DFT results

compound & case & method & remark & reacting C···H separation at the transition state [Å] & reacting H···Ru separation at the transition state [Å] & reacting C···Ru separation at the transition state [Å] \\
\hline
bare Ru(0001) & reaction Ru(EtCp)2 → C14H17Ru* + H* (by C-H scission; Ru(EtCp)2 = bis(ethylcyclopentadienyl)ruthenium) at a full inhibitor layer of diethyl disulfide (bound by Et2S2 → 2 C2H5S*; 2.5 per nm²), 1.57 nm² cell & r²SCAN+rVV10 & an unconfirmed saddle; the inhibitors move aside, over an unknown barrier & 1.58 & 1.68 & 2.36 \\